Task: estimate the HSE06-D3(BJ)//r2SCAN+rVV10 result for the reaction H(g) + Br* → HBr(g) (abstraction by a radical) at a surface Si atom on Br-covered Si(001)-2×1 (slab model with a 2.36 nm² lateral cell) (remark: not checked against measurements).
Answer: adsorption energy before reaction (negative if bound) -0.03 eV, reaction energy (from the separated reactants to the separated products) -0.24 eV, reaction energy (from the separated reactants to the adsorbed products, before desorption) -0.59 eV and desorption energy of the gaseous product 0.34 eV